Computed values

rev-vdW-DF2 gives CH2 adsorbed on Mo(110) precovered with 1.1 PhMe per nm² (in-plane cell area 1.75 nm²) a net QTAIM charge on the adsorbate of -0.82 e, an adsorption-induced work function shift Δφ of -0.07 eV and a maximum harmonic vibrational wavenumber of the adsorbate of 2943 cm⁻¹.
rev-vdW-DF2 gives SiH2I adsorbed on Si-terminated tetragonal MoSi2(112) precovered with 6.5 Br per nm² (1.24 nm² cell) (remark: the surface itself rearranges; the layer has a lower arrangement that the search missed) a net QTAIM charge on the adsorbate of 0.10 e, an adsorption-induced work function shift Δφ of -0.21 eV and a maximum harmonic vibrational wavenumber of the adsorbate of 2222 cm⁻¹.
r²SCAN+rVV10 predicts that the reaction In(CH3)2* → InCH3* + CH3* (decomposition of an adsorbed fragment; the group's CH3 moves to a surface Ga atom that is three or more bonds from its site, and its In atom bonds to a surface Ga atom that is bonded to its site) at two bonded surface atoms (Ga-CH3 and Sb-In(CH3)2) on otherwise unpassivated GaSb(110) surface (A = 1.58 nm² per surface cell) (remark: the surface rearranged as it relaxed) has a C–Ga distance for the bond formed in the reaction, in the product of 1.98 Å and an In–Ga distance for the bond formed in the reaction, in the product of 2.67 Å.
harmonic transition-state theory on rev-vdW-DF2 predicts that the reaction RuCp2* + O* → Ru(cyclo[CCHCHCHCH])(Cp)* + OH* on Ru(0001) (remark: this method missed its lab check on barriers; an adsorbate's ring lies on the surface, and has nearly left its metal) has a log10 of the reverse rate constant in s⁻¹ at 300 °C, per site at unit coverages of -9.4.